Simulation summary

- SrZr$_{2}$CN$_{2}$ [No. 166]: r2SCAN calculated density 6.13 g/cm3, decomposition energy ΔE$_{d}$ (compound minus competing phases) 32 meV atom⁻¹, cohesive energy E$_{c}$ 6.41 eV per atom, total density of states (TDOS) at E$_{F}$ 0.09 per eV per atom
- NiMnO3 [R3c]: r²SCAN+U calculated density 5.72 g/cm3, decomposition energy ΔE$_{d}$ (compound minus competing phases) 72 meV atom⁻¹
- NbO$_{2}$(NO$_{3}$) [No. 2]: rev-vdW-DF2 calculated density 3.45 g/cm3, decomposition energy ΔE$_{d}$ (compound minus competing phases) 12 meV atom⁻¹
- Cu23O12 [P-1]: r2SCAN calculated density 6.16 g/cm3, decomposition energy ΔE$_{d}$ (compound minus competing phases) 43 meV atom⁻¹, cohesive energy E$_{c}$ 4.02 eV per atom, total density of states (TDOS) at E$_{F}$ 0.34 per eV per atom